amorphous HfO2 film surface with an areal OH density of 6.7/nm², reaction Ge2H6 → Ge2H5* + H* (with the H going to the surface's O), surface cell area 1.19 nm², p = 10 Pa by transition-state theory on r2SCAN+rVV10 (remark: this method missed its lab check on sticking probabilities; one patch of a glass that a learned potential made; other bonds change too; the product can fall back, so it assumes a further step that takes 1 s; with estimated vibrations) => log10(r_net / s⁻¹) per site at 150 °C, competing reactions neglected -10.5, log10(r_net / s⁻¹) per site at 250 °C, competing reactions neglected -11.0, log10(r_net / s⁻¹) per site at 350 °C, competing reactions neglected -11.3, log10(r_net / s⁻¹) per site at 450 °C, competing reactions neglected -11.6